Calculated properties

bixbyite In2O3 [Ia-3], As on the O site, net magnetization 1 μB (q = +4), 0 μB (q = +3) by DD-r²SCAN + one-dimensional multiphonon theory with HSE06 coupling (remark: it has rearranged away from the named sites; one charge is never the lowest (negative U); from an extrapolated curve; such values missed their lab check badly, and real capture can be far faster) -> direct non-radiative multiphonon capture cross-section for electrons at room temperature, defect initially in charge state +4 7.2e-15 cm²
quartz (SiO2) [P3_221], S on the O site neighboring H at an interstitial site, total magnetization (μB): 1 for q = 0, 0 for q = -1, metastable minimum for q = -1 by r²SCAN + one-dimensional multiphonon theory with HSE06 coupling (remark: one charge is never the lowest (negative U); the carrier moves to other atoms on the way, and a lower barrier may exist; one vibration describes it poorly; other routes probably dominate; such values missed their lab check badly, and real capture can be far faster) -> hole capture cross-section σ_p at room temperature via direct multiphonon emission, defect charge q = -1 before capture 1.2e-19 cm²
4H-SiC [P6_3mc], antisite Si on the C sublattice neighboring O at an interstitial site, quasi-cubic C site, spin moment 1 μB in charge state +1 and 0 μB in charge state 0 by HISS + one-dimensional multiphonon theory with HSE06 coupling (remark: one charge is never the lowest (negative U); from an extrapolated curve; depends on where the coupling is taken; such values missed their lab check badly, and real capture can be far faster) -> hole capture cross-section σ_p at room temperature via direct multiphonon emission, defect charge q = 0 before capture 1.2e-15 cm²
h-BN [P63/mmc], Al on B's site, net spin 1 μB at charge -1 and 0 μB at charge -2 by HISS + one-dimensional multiphonon theory with HSE06 coupling (remark: one charge is never the lowest (negative U); the repulsion is overstated; such values missed their lab check badly, and real capture can be far faster) -> direct non-radiative multiphonon capture cross-section for electrons at room temperature, defect initially in charge state -1 3e-20 cm²